r2SCAN+U run on KTl2V3F12 [#166] finished: electron band mass = 7.70 mₑ